Computed values

| Crystal | Symmetry | Functional | Result |
|---|---|---|---|
| orthorhombic Ge2 Hf2 Nb1 V1 | Immm, no. 71 | DFT-r2SCAN | ε2 at 0.5 eV excluding the intraband (Drude) term 40; ε2 at 0.75 eV excluding the intraband (Drude) term 35; ε2 at 1 eV excluding the intraband (Drude) term 33; ε2 at 1.25 eV excluding the intraband (Drude) term 30; ε2 at 1.5 eV excluding the intraband (Drude) term 28; ε2 at 2 eV excluding the intraband (Drude) term 21 |
| orthorhombic Ag2 Mg9 Sr3 | Immm, no. 71 | DFT-r2SCAN | ε2 at 0.5 eV excluding the intraband (Drude) term 96; ε2 at 0.75 eV excluding the intraband (Drude) term 70; ε2 at 1 eV excluding the intraband (Drude) term 36; ε2 at 1.25 eV excluding the intraband (Drude) term 19; ε2 at 1.5 eV excluding the intraband (Drude) term 12; ε2 at 2 eV excluding the intraband (Drude) term 7.7 |
| tetragonal Au2 Cu2 Sn1 | P4/mbm, no. 127 | DFT-r2SCAN | ε2 at 0.5 eV excluding the intraband (Drude) term 105; ε2 at 0.75 eV excluding the intraband (Drude) term 85; ε2 at 1 eV excluding the intraband (Drude) term 62; ε2 at 1.25 eV excluding the intraband (Drude) term 37; ε2 at 1.5 eV excluding the intraband (Drude) term 21; ε2 at 2 eV excluding the intraband (Drude) term 16 |
| tetragonal Al1 V5 W2 | I4/mmm, no. 139 | DFT-r2SCAN | ε2 at 3 eV excluding the intraband (Drude) term 23; ε2 at 5 eV excluding the intraband (Drude) term 9.9 |
| orthorhombic S1 Sc5 Se4 | Immm, no. 71 | DFT-r2SCAN | ε2 at 0.5 eV excluding the intraband (Drude) term 21; ε2 at 0.75 eV excluding the intraband (Drude) term 7.2; ε2 at 1 eV excluding the intraband (Drude) term 4.9; ε2 at 1.25 eV excluding the intraband (Drude) term 3.8; ε2 at 1.5 eV excluding the intraband (Drude) term 3.4; ε2 at 2 eV excluding the intraband (Drude) term 2.6 |
| tetragonal Ag1 As4 Ni3 Sr2 | P-4m2, no. 115 | DFT-r2SCAN | ε2 at 3 eV excluding the intraband (Drude) term 8.2; ε2 at 5 eV excluding the intraband (Drude) term 7.3 |
| tetragonal Au3 Cu12 Ga1 | P4/mmm, no. 123 | DFT-r2SCAN | ε2 at 0.5 eV excluding the intraband (Drude) term 87; ε2 at 0.75 eV excluding the intraband (Drude) term 28; ε2 at 1 eV excluding the intraband (Drude) term 17; ε2 at 1.25 eV excluding the intraband (Drude) term 9.7; ε2 at 1.5 eV excluding the intraband (Drude) term 5.7; ε2 at 2 eV excluding the intraband (Drude) term 7.3 |
| monoclinic As1 Se2 Sn1 Y4 | P2/m, no. 10 | r2SCAN+rVV10 | ε2 at 3 eV excluding the intraband (Drude) term 8.7; ε2 at 5 eV excluding the intraband (Drude) term 7.7 |
| La5TeS4 | Immm | r2SCAN+rVV10 | ε2 at 0.5 eV excluding the intraband (Drude) term 26; ε2 at 0.75 eV excluding the intraband (Drude) term 8.7; ε2 at 1 eV excluding the intraband (Drude) term 4.4; ε2 at 1.25 eV excluding the intraband (Drude) term 2.8; ε2 at 1.5 eV excluding the intraband (Drude) term 2.3; ε2 at 2 eV excluding the intraband (Drude) term 1.8 |
| tetragonal La2 O1 Sn1 Y1 | P4/mmm, no. 123 | DFT-r2SCAN | ε2 at 3 eV excluding the intraband (Drude) term 9.6; ε2 at 5 eV excluding the intraband (Drude) term 6.8 |
| rhombohedral Fe6 Ge5 Li1 | R-3m, no. 166 | DFT-r2SCAN | ε2 at 0.5 eV excluding the intraband (Drude) term 65; ε2 at 0.75 eV excluding the intraband (Drude) term 48; ε2 at 1 eV excluding the intraband (Drude) term 36; ε2 at 1.25 eV excluding the intraband (Drude) term 29; ε2 at 1.5 eV excluding the intraband (Drude) term 28; ε2 at 2 eV excluding the intraband (Drude) term 22 |
| tetragonal As4 Cu3 La2 Rh1 | P-4m2, no. 115 | DFT-r2SCAN | ε2 at 0.5 eV excluding the intraband (Drude) term 60; ε2 at 0.75 eV excluding the intraband (Drude) term 37; ε2 at 1 eV excluding the intraband (Drude) term 20; ε2 at 1.25 eV excluding the intraband (Drude) term 18; ε2 at 1.5 eV excluding the intraband (Drude) term 16; ε2 at 2 eV excluding the intraband (Drude) term 17 |
| La2Zn2Al | C2/m | DFT-r2SCAN | ε2 at 3 eV excluding the intraband (Drude) term 9.8; ε2 at 5 eV excluding the intraband (Drude) term 6.8 |
| tetragonal Al2 Mg2 Sr1 | I4/mmm, no. 139 | DFT-r2SCAN | ε2 at 3 eV excluding the intraband (Drude) term 16; ε2 at 5 eV excluding the intraband (Drude) term 2.3 |
| hexagonal Ni1 P3 Ru4 | P6_3mc, no. 186 | DFT-r2SCAN | ε2 at 3 eV excluding the intraband (Drude) term 16; ε2 at 5 eV excluding the intraband (Drude) term 11 |
| tetragonal Rh1 Ru2 Y3 | P4/mmm, no. 123 | DFT-r2SCAN | ε2 at 0.5 eV excluding the intraband (Drude) term 63; ε2 at 0.75 eV excluding the intraband (Drude) term 21; ε2 at 1 eV excluding the intraband (Drude) term 9.5; ε2 at 1.25 eV excluding the intraband (Drude) term 12; ε2 at 1.5 eV excluding the intraband (Drude) term 12; ε2 at 2 eV excluding the intraband (Drude) term 11 |